* gas-phase reaction TiCp2Me2 + H2O → TiCp2Me(OH) + CH4: transition-state theory on r2SCAN-D4//PBE0-D3(BJ) (remark: not checked against measurements; the barrier from the reactants' complex may be much higher) log10 of the rate per molecule in s⁻¹ under 100 Pa of the co-reactant (200 °C) -5.6, log10 of the rate per molecule in s⁻¹ under 100 Pa of the co-reactant (300 °C) -4.3, log10 of the rate per molecule in s⁻¹ under 100 Pa of the co-reactant (400 °C) -3.4
* the gas-phase reaction Zr(NEtMe)4 + H2S → Zr(NEtMe)3(SH) + HNEtMe: transition-state theory on PBE0-D3(BJ) (remark: not checked against measurements; the barrier from the reactants' complex may be much higher) log10 of the rate per molecule in s⁻¹ under 100 Pa of the co-reactant (200 °C) 2.2, log10 of the rate per molecule in s⁻¹ under 100 Pa of the co-reactant (300 °C) 2.1, log10 of the rate per molecule in s⁻¹ under 100 Pa of the co-reactant (400 °C) 2.0
* gas-phase reaction Ir(Me-amd)(chd) + H2 → IrH(chd) + HMe-amd, Me-amd: N,N'-dimethylacetamidinato, chd: 1,3-cyclohexadiene: transition-state theory on PBE0-D3(BJ) (remark: not checked against measurements; the saddle lies below the separated products; oxidative addition wasn't searched) log10 of the rate per molecule in s⁻¹ under 100 Pa of the co-reactant (200 °C) -4.5, log10 of the rate per molecule in s⁻¹ under 100 Pa of the co-reactant (300 °C) -1.9, log10 of the rate per molecule in s⁻¹ under 100 Pa of the co-reactant (400 °C) 0.0
* the gas-phase reaction Mg(dmap)2 + H2O → Mg(OH)(dmap) + Hdmap, dmap: 1-dimethylamino-2-propoxo: transition-state theory on ωB97M-V//PBE0-D3(BJ) (remark: not checked against measurements; the saddle lies below the separated products; the reactants first form a complex; the barrier from the reactants' complex may be much higher) log10 of the rate per molecule in s⁻¹ under 100 Pa of the co-reactant (200 °C) 2.5, log10 of the rate per molecule in s⁻¹ under 100 Pa of the co-reactant (300 °C) 3.9, log10 of the rate per molecule in s⁻¹ under 100 Pa of the co-reactant (400 °C) 4.8
* gas-phase reaction ZrH4 + NH3 → ZrH3(NH2) + H2: transition-state theory on PBE0-D3(BJ) (remark: not checked against measurements; the reactants first form a complex; the barrier from the reactants' complex may be much higher) log10 of the rate per molecule in s⁻¹ under 100 Pa of the co-reactant (400 °C) 6.9
* the gas-phase reaction Si(NCO)4 + H2O → Si(NCO)3(OH) + HNCO: transition-state theory on PBE0-D3(BJ) (remark: not checked against measurements; the barrier from the reactants' complex may be much higher) log10 of the rate per molecule in s⁻¹ under 100 Pa of the co-reactant (200 °C) -9.1, log10 of the rate per molecule in s⁻¹ under 100 Pa of the co-reactant (300 °C) -7.1, log10 of the rate per molecule in s⁻¹ under 100 Pa of the co-reactant (400 °C) -5.7
* gas-phase reaction SiH2Me2 + H2O → SiHMe2(OH) + H2: transition-state theory on r2SCAN-D4//PBE0-D3(BJ) (remark: not checked against measurements; the barrier from the reactants' complex may be much higher) log10 of the rate per molecule in s⁻¹ under 100 Pa of the co-reactant (200 °C) -12.0, log10 of the rate per molecule in s⁻¹ under 100 Pa of the co-reactant (300 °C) -9.4, log10 of the rate per molecule in s⁻¹ under 100 Pa of the co-reactant (400 °C) -7.5
* gas-phase reaction In(OiPr)3 + H2S → In(OiPr)2(SH) + iPrOH: transition-state theory on CCSD(T)//PBE0-D3(BJ) (remark: not checked against measurements; the reactants first form a complex; the barrier from the reactants' complex may be much higher) log10 of the rate per molecule in s⁻¹ under 100 Pa of the co-reactant (200 °C) 6.3, log10 of the rate per molecule in s⁻¹ under 100 Pa of the co-reactant (300 °C) 5.6, log10 of the rate per molecule in s⁻¹ under 100 Pa of the co-reactant (400 °C) 5.1
* the gas-phase reaction As(OMe)3 + NH3 → As(NH2)(OMe)2 + MeOH: transition-state theory on CCSD(T)//PBE0-D3(BJ) (remark: not checked against measurements; the barrier from the reactants' complex may be much higher) log10 of the rate per molecule in s⁻¹ under 100 Pa of the co-reactant (200 °C) -13.4, log10 of the rate per molecule in s⁻¹ under 100 Pa of the co-reactant (300 °C) -10.7, log10 of the rate per molecule in s⁻¹ under 100 Pa of the co-reactant (400 °C) -8.7
* gas-phase reaction RuCp2 + H2O → RuCp(OH) + CpH: transition-state theory on ωB97M(2)//PBE0-D3(BJ) (remark: not checked against measurements; the saddle lies below the separated products; the barrier from the reactants' complex may be much higher) log10 of the rate per molecule in s⁻¹ under 100 Pa of the co-reactant (200 °C) -22.4, log10 of the rate per molecule in s⁻¹ under 100 Pa of the co-reactant (300 °C) -17.0, log10 of the rate per molecule in s⁻¹ under 100 Pa of the co-reactant (400 °C) -13.9
* gas-phase reaction Ru(MeCp)(dmpd) + NH3 → Ru(dmpd)(NH2) + MeCpH, dmpd: 2,4-dimethylpentadienyl: transition-state theory on CCSD(T)//PBE0-D3(BJ) (remark: not checked against measurements; the saddle lies below the separated products; the barrier from the reactants' complex may be much higher) log10 of the rate per molecule in s⁻¹ under 100 Pa of the co-reactant (200 °C) -20.3, log10 of the rate per molecule in s⁻¹ under 100 Pa of the co-reactant (300 °C) -16.5, log10 of the rate per molecule in s⁻¹ under 100 Pa of the co-reactant (400 °C) -13.7
* the gas-phase reaction SiH2(NMe2)2 + HF → SiHF(NMe2)2 + H2: transition-state theory on ωB97M-V//PBE0-D3(BJ) (remark: not checked against measurements; the barrier from the reactants' complex may be much higher) log10 of the rate per molecule in s⁻¹ under 100 Pa of the co-reactant (200 °C) -8.5, log10 of the rate per molecule in s⁻¹ under 100 Pa of the co-reactant (300 °C) -6.7, log10 of the rate per molecule in s⁻¹ under 100 Pa of the co-reactant (400 °C) -5.4
* gas-phase reaction RuF5 + H2 → RuHF4 + HF: transition-state theory on r2SCAN-D4//PBE0-D3(BJ) (remark: not checked against measurements; oxidative addition wasn't searched) log10 of the rate per molecule in s⁻¹ under 100 Pa of the co-reactant (200 °C) -0.3, log10 of the rate per molecule in s⁻¹ under 100 Pa of the co-reactant (300 °C) 0.4, log10 of the rate per molecule in s⁻¹ under 100 Pa of the co-reactant (400 °C) 0.9
* gas-phase reaction Ru(Me-amd)2(CO)2 + H2 → RuH(Me-amd)(CO)2 + HMe-amd, Me-amd: N,N'-dimethylacetamidinato: transition-state theory on ωB97M-V//PBE0-D3(BJ) (remark: not checked against measurements; oxidative addition wasn't searched) log10 of the rate per molecule in s⁻¹ under 100 Pa of the co-reactant (200 °C) -6.7, log10 of the rate per molecule in s⁻¹ under 100 Pa of the co-reactant (300 °C) -4.7, log10 of the rate per molecule in s⁻¹ under 100 Pa of the co-reactant (400 °C) -3.3
* gas-phase reaction Zr(MeCp)2Me(OMe) + HF → Zr(MeCp)2F(OMe) + CH4: transition-state theory on PBE0-D3(BJ) (remark: not checked against measurements; the reactants first form a complex; the barrier from the reactants' complex may be much higher) log10 of the rate per molecule in s⁻¹ under 100 Pa of the co-reactant (200 °C) 2.1, log10 of the rate per molecule in s⁻¹ under 100 Pa of the co-reactant (300 °C) 2.2, log10 of the rate per molecule in s⁻¹ under 100 Pa of the co-reactant (400 °C) 2.2
* gas-phase reaction TiCp2Cl2 + HF → TiCp2FCl + HCl: transition-state theory on r2SCAN-D4//PBE0-D3(BJ) (remark: not checked against measurements; the barrier from the reactants' complex may be much higher) log10 of the rate per molecule in s⁻¹ under 100 Pa of the co-reactant (200 °C) -1.8, log10 of the rate per molecule in s⁻¹ under 100 Pa of the co-reactant (300 °C) -1.1, log10 of the rate per molecule in s⁻¹ under 100 Pa of the co-reactant (400 °C) -0.5